crystal  symmetry  case  theory  result
tetragonal Cu3 Sn4 Sr2 Zn1  No. 115  Zn_Sn^{0} defect (site 3 of 3), calculated in a cell of 30 atoms  PBEsol  DOS within ~0.4 eV of E_F 0.387 states/eV per atom
tetragonal Fe2 Hf2 Zn1  No. 127  -  r²SCAN  DOS within ~0.4 eV of E_F 0.721 states/eV per atom; spin polarization ratio near the Fermi energy -4.12 %; largest atomic spin magnetic moment 1.896 μB